DFT results

Li2Ca2(CO3)3 [C2]
functional: r²SCAN
net spin moment: 0.00 μ_B/atom

RbK3S6 [Cm]
functional: r²SCAN+rVV10
net spin moment: 0.00 μ_B/atom

trigonal HfCu2P2 [P-3m1]
functional: r²SCAN
net spin moment: 0.00 μ_B/atom

Ti2TaAgCd [Fmm2]
functional: r²SCAN
remark: the magnetic order is undecided
net spin moment: 0.01 μ_B/atom

orthorhombic Cs4Rb2(O2)3 [Immm]
functional: r²SCAN
net spin moment: 0.00 μ_B/atom

monoclinic BiNbO4 (bismuth orthoniobate) [C2/c]
functional: r²SCAN
net spin moment: 0.00 μ_B/atom

CoSn [P6/mmm]
functional: r²SCAN
remark: the magnetic order is undecided
net spin moment: 0.00 μ_B/atom

YRh2Zn3 [Cmm2]
functional: PBEsol
net spin moment: 0.00 μ_B/atom

tetragonal TaGeAs [P4/nmm]
functional: r²SCAN
net spin moment: 0.00 μ_B/atom

orthorhombic Cs2P2S6 [Immm]
functional: r²SCAN+rVV10
net spin moment: 0.00 μ_B/atom

hexagonal Rh3Sn2 [P-6m2]
functional: r²SCAN
net spin moment: 0.00 μ_B/atom

monoclinic BeW2O7 [C2]
functional: r²SCAN
net spin moment: 0.00 μ_B/atom

Ba2NiPtN2 [P42/mnm]
functional: r²SCAN
net spin moment: 0.00 μ_B/atom

orthorhombic ScMoB4 [Immm]
functional: r²SCAN
net spin moment: 0.00 μ_B/atom

rhombohedral Sc2H3Cl2 [R-3m]
functional: r²SCAN+rVV10
net spin moment: 0.00 μ_B/atom

tetragonal MgCu2CdSb2 [P-4m2]
functional: r²SCAN
net spin moment: 0.00 μ_B/atom

hexagonal LiBe3B2 [P6/mmm]
functional: PBE
net spin moment: 0.00 μ_B/atom

BaBi2 [Fd-3m]
functional: r²SCAN
net spin moment: 0.00 μ_B/atom

Tl2AgCuS2 [P21/m]
functional: r²SCAN
net spin moment: 0.00 μ_B/atom

BeB [P213]
functional: r²SCAN
net spin moment: 0.00 μ_B/atom

Li2BeH4 [Pna21]
functional: PBEsol
net spin moment: 0.00 μ_B/atom

orthorhombic BeSiN2 [Pna21]
functional: r²SCAN
net spin moment: 0.00 μ_B/atom

rhombohedral Zn5I2O12 (zinc orthoperiodate) [R-3]
functional: r²SCAN
net spin moment: 0.00 μ_B/atom

orthorhombic HfTiTc [Cmcm]
functional: r²SCAN
net spin moment: 0.00 μ_B/atom